With GGA-PBE, we obtain for Ti$_{3}$WSi$_{3}$Ge (Pm) ((001)-plane biaxial strain: +2.4%, cell clamped out of plane) a density of states within about 0.2 eV of the Fermi level of 0.598 states/eV per atom, an energy relative to the unstrained cell of 14.93 meV/atom and a mean in-plane stress, positive in tension of 6.211 GPa. With PET-OMat-S (machine-learned potential), we obtain for CrLiC$_{2}$O$_{6}$ (R32) a lowest optical phonon at the zone centre (negative if imaginary) of 91.49 cm⁻¹.